Calculated properties

Within r²SCAN-D4/SMD//B3LYP-D4, Ge-Ge scission by H2O(l) (Ge model cluster: GeH(GeH3)2-GeH3) (3 further explicit waters, in pure water, direct path with no adduct) (remark: this method missed its lab check) is found to have a Gibbs free energy of association of the separated reactants into the reactant complex at 25 °C of 17.6 kJ/mol, a Gibbs energy of the first intermediate relative to the separated reactants (with the bond broken and a new group on the center, 25 °C) of 157.4 kJ/mol, a relative Gibbs energy ΔG of INT2 (bond cleaved, incoming group bound to the central atom, 25 °C, separated reactants as zero) of 153.1 kJ/mol and a G(product complex) − G(separated reactants) at 25 °C of 44.4 kJ/mol.
Within LC-ωPBE-D3(BJ)/SMD//B3LYP-D4, the aqueous-phase hydrolysis of the Ti-O linkage by water in the Ti(OH)2F-OTi(OH)3 cluster representing TiO2 (3 further explicit waters, in pure water, hydrolysis) (remark: this method missed its lab check; includes the metal's uptake of water; the metal may hold too few waters; forms with a further bridge, which can be much lower, were left out) is found to have a Gibbs free energy of association of the separated reactants into the reactant complex at 25 °C of 0.4 kJ/mol, a G(TS) − ΣG(isolated reactants) for Ti–O bond cleavage at 25 °C of 41.9 kJ/mol and a G(product complex) − G(separated reactants) at 25 °C of 29.7 kJ/mol.
the aqueous reaction Si(OH)3-OH + HF (Si-O bond cleavage) (1 further explicit water, etchant at 1 mol/L, associative path) was studied in DLPNO-CCSD(T)/CBS//B3LYP-D4 plus ωB97M-V/SMD solvation (remark: this method missed its lab check), where its Gibbs free energy of association of the separated reactants into the reactant complex at 25 °C equals 24.8 kJ/mol, its Gibbs free energy of the first transition state (Si-F bond formation and 2 H transfers) relative to the separated reactants at 25 °C equals 86.3 kJ/mol, its free energy of the adduct intermediate relative to the isolated reactants at 25 °C equals 21.3 kJ/mol, its Gibbs free energy of TS2 (Si–O bond cleavage) relative to the separated reactants at 25 °C equals 20.7 kJ/mol and its G(product complex) − G(separated reactants) at 25 °C equals -10.7 kJ/mol.
Within PBE0-D3(BJ)/SMD//B3LYP-D4, aqueous Ga-As scission with H2SO4 as the etching species (Ga(OH)2(H2O)-AsH2 cluster for GaAs) (3 further explicit waters, etchant at 1 mol/L, its parts already together, a path on which the metal first binds the new group) (remark: this method missed its lab check; includes the metal's uptake of water; the metal may hold too few waters) is found to have a Gibbs free energy of association of the separated reactants into the reactant complex at 25 °C of -46.0 kJ/mol, a ΔG(TS1) vs. separated reactants (H transfer, 25 °C) of 11.8 kJ/mol, a Gibbs energy of the first intermediate relative to the separated reactants (with the bond whole and no new group other than water on the metal, 25 °C) of -7.3 kJ/mol, a ΔG(separated reactants → transition state 2) for forming the Ga–O bond at 25 °C of 3.5 kJ/mol, a Gibbs energy of the 2nd intermediate with respect to the infinitely separated reactants at 25 °C (bond retained, new group other than water coordinated to the metal) of -23.8 kJ/mol and a relative Gibbs energy of TS3 (Ga-As scission, 25 °C, separated reactants = 0) of -12.6 kJ/mol.
the aqueous cleavage of the Si-H bond of SiHF2-H by HF2⁻ (3 further explicit waters, etchant at 1 mol/L, associative path) was studied in DLPNO-CCSD(T)/CBS//B3LYP-D4 plus ωB97M-V/SMD solvation (remark: this method missed its lab check), where its Gibbs free energy of association of the separated reactants into the reactant complex at 25 °C equals 32.8 kJ/mol, its Gibbs free energy of the first intermediate (adduct) relative to the separated reactants at 25 °C equals -5.2 kJ/mol, its Gibbs free energy change from the separated reactants to the second intermediate, an adduct, at 25 °C equals 36.5 kJ/mol, its Gibbs energy of the third transition state relative to the separated reactants (Si-H breaks and H transfer, 25 °C) equals 42.1 kJ/mol and its G(product complex) − G(separated reactants) at 25 °C equals -123.6 kJ/mol.
Within ωB97M-V/SMD//B3LYP-D4, the aqueous cleavage of the Si-Sn bond of SiF3-SnH3 (a cluster model of SiGeSn) by water (3 further explicit waters, in pure water, associative path) (remark: this method missed its lab check) is found to have a Gibbs free energy of association of the separated reactants into the reactant complex at 25 °C of 22.1 kJ/mol, a first transition-state free energy referenced to the reactants at infinite separation (silicon–oxygen bond formation, 25 °C) of 28.6 kJ/mol, a Gibbs free energy of the first intermediate (adduct) relative to the separated reactants at 25 °C of 19.8 kJ/mol, a Gibbs free energy change from the separated reactants to the second intermediate, an adduct, at 25 °C of 18.6 kJ/mol, a relative Gibbs energy of TS3 (Si-Sn scission, 25 °C, separated reactants = 0) of 55.2 kJ/mol and a relative Gibbs energy of IM3 at 25 °C (bond broken, new group bound to the center, separated reactants = 0) of 33.8 kJ/mol.
the aqueous cleavage of the Si-C bond of Si(OH)F2-CH3 (a cluster model of a low-k organosilicate) by HF (3 further explicit waters, etchant at 1 mol/L, associative path) was studied in PBE0-D3(BJ)/SMD//B3LYP-D4 (remark: this method missed its lab check), where its Gibbs free energy of association of the separated reactants into the reactant complex at 25 °C equals 20.0 kJ/mol, its Gibbs free energy of the first transition state (Si-F bond formation and 2 H transfers) relative to the separated reactants at 25 °C equals 59.7 kJ/mol, its free energy of the adduct intermediate relative to the isolated reactants at 25 °C equals 30.9 kJ/mol, its Gibbs energy at 25 °C of the second activated complex (Si–C bond scission and 2 hydrogen transfers) taking the separated reactants as zero equals 145.3 kJ/mol and its G(product complex) − G(separated reactants) at 25 °C equals -51.4 kJ/mol.
Within ωB97M-V/SMD//B3LYP-D4, the aqueous cleavage of the In-O bond of In(OH)2(H2O)-OSn(OH)3 (a cluster model of an oxide of In, Ga, Zn or Sn, such as IGZO or ITO) by OH⁻ (3 further explicit waters, etchant at 1 mol/L, hydrolysis) (remark: this method missed its lab check; includes the metal's uptake of water; the metal may hold too few waters; forms with a further bridge, which can be much lower, were left out) is found to have a Gibbs free energy of association of the separated reactants into the reactant complex at 25 °C of -125.8 kJ/mol, a G(TS) − ΣG(isolated reactants) for In–O bond cleavage at 25 °C of -84.9 kJ/mol and a G(product complex) − G(separated reactants) at 25 °C of -94.6 kJ/mol.